compound, symmetry, system, functional, "phonon-limited resistivity at 77 K by Ziman's formula in r2SCAN, with any correction for spin-orbit coupling [μΩ cm]"
Hf₂ZrO, Cc, -, "the Boltzmann equation for a metal (r2SCAN, scaled by Ziman's formula, with PBEsol's spin-orbit correction)", 9.20
TaZn₂, Fd3̄m, spin-orbit: if heavy, "the Boltzmann equation for a metal (r2SCAN, scaled by Ziman's formula, with PBEsol's spin-orbit correction)", 3.12
PtCu₆Au, Fm3̄m, spin-orbit: if heavy, "the Boltzmann equation for a metal (r2SCAN, scaled by Ziman's formula, with PBEsol's spin-orbit correction)", 0.52
Ti₃TaN₄, Pm3̄m, -, "the Boltzmann equation for a metal (r2SCAN, scaled by Ziman's formula, with PBEsol's spin-orbit correction)", 2.96
Hf₃ZrN₄, P6₃/mmc, -, "the Boltzmann equation for a metal (r2SCAN, scaled by Ziman's formula, with PBEsol's spin-orbit correction)", 6.60
HfBeSi, P6₃/mmc, spin-orbit: if heavy, "the Boltzmann equation for a metal (r2SCAN, scaled by Ziman's formula, with PBEsol's spin-orbit correction)", 2.27
La2AsTe, R-3m, spin-orbit: if heavy, "the Boltzmann equation for a metal (r2SCAN, scaled by Ziman's formula, with PBEsol's spin-orbit correction)", 5.44
K₂AgAu₂, Immm, spin-orbit: if heavy, "the Boltzmann equation for a metal (r2SCAN, scaled by Ziman's formula, with PBEsol's spin-orbit correction)", 2.80
Sc₃HfN₄, Pm3̄m, spin-orbit: if heavy, "the Boltzmann equation for a metal (r2SCAN, scaled by Ziman's formula, with PBEsol's spin-orbit correction)", 0.61
Y₄Sb₃Te₅, P4̄m2, spin-orbit: if heavy, "the Boltzmann equation for a metal (r2SCAN, scaled by Ziman's formula, with PBEsol's spin-orbit correction)", 4.83
Hf4Ru3CuSb4, P-43m, spin-orbit: if heavy, "the Boltzmann equation for a metal (r2SCAN, scaled by Ziman's formula, with PBEsol's spin-orbit correction)", 11.50
Pt₂HfAl, P6₃/mmc, spin-orbit: if heavy, "the Boltzmann equation for a metal (r2SCAN, scaled by Ziman's formula, with PBEsol's spin-orbit correction)", 3.85